Computed values

| formula | case | method | remark | result |
|---|---|---|---|---|
| V_Ge near the SiO2/Ge(001) interface | 3.4 Å on the Ge side of interface 1, site bonded to 4 Ge atoms | DFT-HSE06 | one site in one model; one charge is only metastable; a nearby site is lower; a lower state of another sort isn't counted; not converged with the cell's size; this method missed its lab check; includes rebonding | vertical charge transition level above the Ge VBM (charge +1 → 0) -0.11 eV; ionic relaxation energy in charge state 0 after a vertical transition from charge state +1 0.12 eV; configuration-coordinate difference ΔQ between the +1 and 0 charge states 14.6 amu^½ Å |
| interstitial H near the interface of HfO2 on Ge(001) | 0.2 Å into the amorphous HfO2 from interface 1, the upper (001) face of Ge against HfO2, bonded to 1 O at charge +1, bonded to 1 O at charge -1 | DFT-HSE06 | one site in one model; one charge is only metastable; includes a wider rearrangement of the stack; the H stays a proton, with its electrons on the stack's own atoms; not converged with the cell's size; this method missed its lab check; includes rebonding | vertical charge transition level above the Ge VBM (charge 0 → +1) 0.09 eV; ionic relaxation energy in charge state +1 after a vertical transition from charge state 0 0.87 eV; configuration-coordinate difference ΔQ between the +1 and 0 charge states 37.4 amu^½ Å |
| an O vacancy near the interface of GeO2 on Ge(001) | 0.4 Å into the amorphous GeO2 from interface 1, at a site bonded to 2 Ge | DFT-HSE06 | one site in one model; a metastable level; this method missed its lab check; includes rebonding | vertical charge transition level above the Ge VBM (charge -1 → -2) 0.86 eV; ionic relaxation energy in charge state -2 after a vertical transition from charge state -1 0.30 eV; vertical charge transition level above the Ge VBM (charge -2 → -1) 0.16 eV; ionic relaxation energy in charge state -1 after a vertical transition from charge state -2 0.40 eV; configuration-coordinate difference ΔQ between the -1 and -2 charge states 10.3 amu^½ Å |